{"formula": "BaCu4P2", "sg": "R-3m", "case": "-2% biaxial strain in the (0001) plane", "xc": "DFT (r2SCAN)", "electronic DOS in a window of about ±0.2 eV centered on the Fermi energy [states/eV per atom]": 0.268, "average in-plane stress (σxx + σyy)/2 (tensile > 0) [GPa]": -4.649}
{"formula": "tetragonal HfAu2", "sg": "I4/mmm", "case": "under 6 GPa", "xc": "DFT (PBEsol)", "remark": "without LO-TO splitting", "top zone-centre optical mode [cm⁻¹]": 159}
{"formula": "orthorhombic TiNbRu4Co2", "sg": "Pmm2", "xc": "DFT (r2SCAN)", "crystallographic density Dx [g cm⁻³]": 10.28, "mean distance to the closest neighbouring atom [Å]": 2.626, "lattice parameter a [Å]": 3.758, "b-axis lattice constant [Å]": 3.782, "unit-cell parameter c [Å]": 7.536, "mean Ti-site bond distance (CN = 12) [Å]": 2.680}
{"formula": "SiH3F", "sg": "P21/c", "case": "+1.5% shear strain between [001] and [010]", "xc": "r2SCAN+D4", "remark": "doubtful", "hole conductivity effective mass (directional harmonic mean) [m_e]": 2.441}
{"formula": "Co2Pt", "sg": "P-3m1", "xc": "DFT (r2SCAN)", "remark": "doubtful: it includes the strain energy of another functional's geometry", "formation energy from the elements [eV/atom]": 0.0}
{"formula": "orthorhombic NiSiP2", "sg": "Ima2", "xc": "PBEsol+DMFT", "largest lasting magnetic moment of any d shell in the paramagnetic regime [Bohr magnetons]": 0.116, "maximum equal-time d-shell moment [Bohr magnetons]": 1.032, "quasiparticle mass renormalisation": 1.215}
{"formula": "RuCo3Pt2Ni2", "sg": "P-4m2", "case": "at 4 GPa", "xc": "DFT (LDA)", "electronic DOS in a window of about ±0.2 eV centered on the Fermi energy [states/eV per atom]": 1.409, "spin polarization ratio near the Fermi energy [%]": -35.06, "largest atomic spin magnetic moment [Bohr magnetons]": 1.509}
{"formula": "hexagonal Ta2WMoSe8", "sg": "P-6m2", "case": "[11-20] axis strained uniaxially by -1.6%", "xc": "SOGGA", "electronic DOS in a window of about ±0.4 eV centered on the Fermi energy [states/eV per atom]": 0.366}
{"formula": "tetragonal FeCo2Pd", "sg": "P4/mmm", "xc": "r2SCAN-L", "electronic DOS in a window of about ±0.2 eV centered on the Fermi energy [states/eV per atom]": 0.803, "mean Fermi velocity ⟨vF⟩ [10⁵ m/s]": 3.835, "spin polarization ratio near the Fermi energy [%]": -66.02, "largest atomic spin magnetic moment [Bohr magnetons]": 2.849}
{"formula": "YMgAl4", "sg": "F-43m", "xc": "mBEEF", "formation energy from the elements [eV/atom]": -0.3}
{"formula": "rhombohedral CsNa2As", "sg": "R-3m", "xc": "DFT (PBEsol)", "volume per atom [Å3/atom]": 33}
{"formula": "SC16 GaAs", "case": "(001) biaxial strain, ε = +1.6%", "xc": "bond-order (force field)", "E(ε) − E(0) [meV per atom]": -32.42, "average in-plane stress (σxx + σyy)/2 (tensile > 0) [GPa]": 4.116}
{"formula": "orthorhombic HfZrCr6N8", "sg": "Fmmm", "case": "with the lattice vectors of HfZrTi6N8", "xc": "DFT (PBEsol)", "theoretical E_gap [eV]": 0.0}
{"formula": "tetragonal Sc2PtAl4Si2", "sg": "I4/mmm", "xc": "SevenNet-0 (machine-learned potential)", "frequency of the lowest Γ-point optical mode (negative values denote imaginary frequencies) [cm⁻¹]": 76.54}
{"formula": "rhombohedral KCd2Zn2As3", "sg": "R-3m", "xc": "MACE-MPA-0 (machine-learned potential)", "volume per atom [Å3/atom]": 26}
{"formula": "orthorhombic Cd4Hg2SeSTe4", "sg": "C222", "case": "+1% biaxial (001) strain at constant perpendicular cell length", "xc": "PET-OMat-S+D3(BJ) (machine-learned potential)", "E(ε) − E(0) [meV per atom]": 1.797, "average in-plane stress (σxx + σyy)/2 (tensile > 0) [GPa]": 0.869}
{"formula": "rhombohedral Li2SnF6", "sg": "R3", "xc": "DFT (PBEsol)", "crystallographic density Dx [g cm⁻³]": 3.794, "mean distance to the closest neighbouring atom [Å]": 1.989, "lattice parameter a [Å]": 5.199, "unit-cell parameter c [Å]": 13.83, "mean Sn-site bond distance (CN = 6) [Å]": 1.990}
{"formula": "tetragonal FeCo5Al4", "sg": "P4/mmm", "xc": "mBEEF", "formation energy from the elements [eV/atom]": -0.6}
{"formula": "trigonal In3Ga3P2As4", "sg": "P3m1", "xc": "DFT (r2SCAN)", "volume per atom [Å3/atom]": 25}
{"formula": "C46H54Si2", "sg": "P-1", "case": "at 2 GPa", "xc": "mBEEF", "hole conductivity effective mass (directional harmonic mean) [m_e]": 2.167}
{"formula": "orthorhombic TiCo2Zn3", "sg": "Cmmm", "case": "with the lattice vectors of MnCo2Zn3", "xc": "DFT (PBEsol)", "theoretical E_gap [eV]": 0.0}
{"formula": "tetragonal Pd2Pt3Ni2", "sg": "I4mm", "xc": "hybrid DFT (HSE06)", "total magnetic moment per atom [μ_B/atom]": 0.5}
{"formula": "LiO2Br", "sg": "P42/ncm", "case": "-1.2% biaxial strain in the (001) plane", "xc": "DD-RSH-CAM", "theoretical E_gap [eV]": 4.9}
{"formula": "monoclinic Ba2InTe4", "sg": "P21/m", "xc": "hybrid DFT (HSE06)", "theoretical E_gap [eV]": 0.0}
{"formula": "orthorhombic BaSrAl4S8", "sg": "C222", "case": "(100) biaxial strain, ε = -1%", "xc": "DFT (r2SCAN)", "E(ε) − E(0) [meV per atom]": 1.262, "average in-plane stress (σxx + σyy)/2 (tensile > 0) [GPa]": -0.774}
{"formula": "SnGeSi", "sg": "P-3m1", "xc": "hybrid DFT (HSE06)", "volume per atom [Å3/atom]": 26}
{"formula": "trigonal Ba3SrTaNbO9", "sg": "P3m1", "case": "(0001) biaxial strain, ε = +3%", "xc": "GW (G0W0@HSE06)", "theoretical E_gap [eV]": 5.0}
{"formula": "triclinic InAs7O12", "sg": "P1", "xc": "TASK", "remark": "doubtful", "hole conductivity effective mass (directional harmonic mean) [m_e]": 2.667}
{"formula": "RhCd3Cu4", "sg": "I4/mmm", "xc": "DFT (PBEsol)", "bulk modulus B [GPa]": 128}
{"formula": "BeHg4Se5", "sg": "I-4", "xc": "SOGGA", "formation energy from the elements [eV/atom]": -0.3}
{"formula": "cubic ordered V3Sn0.5Ge0.5", "sg": "Pm-3", "xc": "MS-PBEl", "remark": "doubtful: the cells may be in different spin or electronic states, so their differences needn't come from the stated change", "electronic DOS in a window of about ±0.2 eV centered on the Fermi energy [states/eV per atom]": 1.494}
{"formula": "wurtzite-stannite Cu2ZnSiSe4", "xc": "hybrid DFT (HSE06)", "theoretical E_gap [eV]": 1.7, "measured": "band gap 2.2 eV (wurtz-stannite, 300 K, indirect)"}